At the DD-RSH-CAM level, W<sub>i</sub> in Al<sub>7</sub>InN<sub>8</sub> (Cm) (ordered alloy) (remark: a lower state may be missing; this method missed its lab check on levels) shows a full width at half maximum of the emission band at 300 K for hole capture at charge +2 of 0.56 eV. At the DD-RSH-CAM level, Ir<sub>Zn</sub> in GaInO<sub>4</sub>Zn (R3m) shows an emission bandwidth at 300 K for electron capture by a center of charge +3 of 0.81 eV. According to HSE, Co<sub>Ge</sub> in zinc blende GeSi (remark: this method missed its lab check on levels) has a full width at half maximum of the emission band at 300 K for hole capture at charge -1 of 0.22 eV. According to HSE, Re on Sn's site in rutile SnO2 (P42/mnm) has a full width at half maximum of the emission band at 300 K for hole capture at charge +1 of 0.63 eV. According to DD-RSH-CAM, C on N's site in h-BN (P63/mmc) (remark: this method missed its lab check on levels) has an emission bandwidth at 300 K for electron capture by a center of charge 0 of 0.66 eV. According to HSE, As<sub>O</sub> in rutile GeO<sub>2</sub> (P4<sub>2</sub>/mnm) (remark: not checked against measurements) has a full width at half maximum of the emission band at 300 K for hole capture at charge -1 of 0.64 eV. At the DD-RSH-CAM level, N<sub>i</sub> in 2H-MoSe<sub>2</sub> (remark: a lower state may be missing; this method missed its lab check on levels) shows an emission bandwidth at 300 K for electron capture by a center of charge 0 of 0.21 eV. At the HSE level, Pt<sub>Ga</sub> in beta-Ga<sub>2</sub>O<sub>3</sub> (C2/m) (Wyckoff letter i, multiplicity 4, bonded to 6 O, mean bond length 2.00 Å) (remark: a lower state may be missing) shows a full width at half maximum of the emission band at 300 K for hole capture at charge 0 of 0.78 eV. According to DD-RSH-CAM, La<sub>Al</sub> in Al<sub>2</sub>MgO<sub>4</sub> spinel (remark: the carriers may be the host's own) has an emission bandwidth at 300 K for electron capture by a center of charge +1 of 0.78 eV. According to DD-RSH-CAM, Mo<sub>i</sub> in 4H-CSi (remark: a lower state may be missing; this method missed its lab check on levels) has a full width at half maximum of the emission band at 300 K for hole capture at charge 0 of 0.45 eV. At the DD-RSH-CAM level, Sb<sub>B</sub> in cubic AsB shows a full width at half maximum of the emission band at 300 K for hole capture at charge +1 of 0.17 eV. At the DD-RSH-CAM level, B<sub>Si</sub> in sinoite (N<sub>2</sub>OSi<sub>2</sub>) (remark: a lower state may be missing; this method missed its lab check on levels) shows an emission bandwidth at 300 K for electron capture by a center of charge 0 of 0.85 eV. According to DD-RSH-CAM, interstitial Cr in cubic Sc2O3 (Ia-3) (remark: a lower state may be missing; this method missed its lab check on levels) has a full width at half maximum of the emission band at 300 K for hole capture at charge +2 of 0.89 eV. At the HSE level, Sb on P's site in zinc-blende AlP (F-43m) (remark: not converged with the cell's size) shows an emission bandwidth at 300 K for electron capture by a center of charge +1 of 0.32 eV. According to DD-RSH-CAM, Br<sub>O</sub> in baddeleyite-type HfO<sub>2</sub> (Wyckoff 4e, neighbour shell 3 × Hf + 1 × O, d<sub>avg</sub> = 2.19 Å) (remark: a lower state may be missing; this method missed its lab check on levels) has a full width at half maximum of the emission band at 300 K for hole capture at charge 0 of 0.63 eV. At the HSE level, H<sub>i</sub> in rutile O<sub>2</sub>Ti (remark: not checked against measurements) shows a full width at half maximum of the emission band at 300 K for hole capture at charge 0 of 0.63 eV. According to DD-RSH-CAM, Ag<sub>Ta</sub> in B-O<sub>5</sub>Ta<sub>2</sub> (C2/c) has an emission bandwidth at 300 K for electron capture by a center of charge -2 of 0.73 eV. According to DD-RSH-CAM, Zn<sub>Ti</sub> in macedonite (O<sub>3</sub>PbTi) (remark: may be too deep; a charge may not be stable) has an emission bandwidth at 300 K for electron capture by a center of charge -1 of 0.57 eV. According to DD-RSH-CAM, La<sub>Al</sub> in w-AlN has an emission bandwidth at 300 K for electron capture by a center of charge +1 of 0.62 eV. According to DD-RSH-CAM, Cu<sub>i</sub> in ceria (CeO<sub>2</sub>) (Fm-3m) (remark: a lower state may be missing; this method missed its lab check on levels) has a full width at half maximum of the emission band at 300 K for hole capture at charge +1 of 0.70 eV. At the DD-RSH-CAM level, Y<sub>B</sub> in zinc blende BP (F-43m) shows an emission bandwidth at 300 K for electron capture by a center of charge +1 of 0.23 eV. According to HSE, Bi<sub>Zn</sub> in inverse spinel O<sub>4</sub>SnZn<sub>2</sub> (P4<sub>1</sub>22) (Wyckoff 4c, CN = 4 (O), d<sub>avg</sub> = 1.99 Å) has an emission bandwidth at 300 K for electron capture by a center of charge +2 of 0.59 eV. At the HSE level, Cr<sub>i</sub> in α-quartz O<sub>2</sub>Si (P3<sub>2</sub>21) (remark: a lower state may be missing; this method missed its lab check on levels) shows an emission bandwidth at 300 K for electron capture by a center of charge +2 of 0.79 eV. At the DD-RSH-CAM level, P<sub>i</sub> in cristobalite-like GeSe<sub>2</sub> (I-42d) (remark: a lower state may be missing; this method missed its lab check on levels) shows an emission bandwidth at 300 K for electron capture by a center of charge 0 of 0.46 eV. According to HSE, Ba<sub>Y</sub> in C-type O<sub>3</sub>Y<sub>2</sub> (lattice site of multiplicity 8 and Wyckoff letter a, bonded to 6 O, bond lengths averaging 2.28 Å) (remark: not checked against measurements) has an emission bandwidth at 300 K for electron capture by a center of charge 0 of 0.71 eV. According to DD-RSH-CAM, Ar<sub>i</sub> in wurtzite OZn (remark: a lower state may be missing; the carriers may be the host's own; this method missed its lab check on levels) has an emission bandwidth at 300 K for electron capture by a center of charge +1 of 0.69 eV. At the HSE level, Ce<sub>C</sub> in diamond (C) (remark: not converged with the cell's size; not checked against measurements) shows an emission bandwidth at 300 K for electron capture by a center of charge +1 of 0.45 eV. At the DD-RSH-CAM level, As on Se's site in zinc-blende ZnSe (F-43m) (remark: a lower state may be missing; this method missed its lab check on levels) shows an emission bandwidth at 300 K for electron capture by a center of charge 0 of 0.37 eV. According to DD-RSH-CAM, La<sub>Pb</sub> in O<sub>6</sub>Pb<sub>2</sub>TiZr (R3m) (lattice site of multiplicity 3 and Wyckoff letter a, bonded to 9 O, bond lengths averaging 2.77 Å) (remark: a lower state may be missing; this method missed its lab check on levels) has a full width at half maximum of the emission band at 300 K for hole capture at charge 0 of 0.64 eV. According to DD-RSH-CAM, Ru<sub>i</sub> in zinc blende GaP (remark: a lower state may be missing; this method missed its lab check on levels) has an emission bandwidth at 300 K for electron capture by a center of charge +1 of 0.26 eV. At the DD-RSH-CAM level, Au<sub>In</sub> in cubic InP (F-43m) (remark: may be too deep) shows a full width at half maximum of the emission band at 300 K for hole capture at charge -2 of 0.20 eV. According to HSE, Cr<sub>i</sub> in rock salt MgO (remark: a lower state may be missing; the guest may have taken a host atom's site; this method missed its lab check on levels) has an emission bandwidth at 300 K for electron capture by a center of charge +3 of 0.93 eV.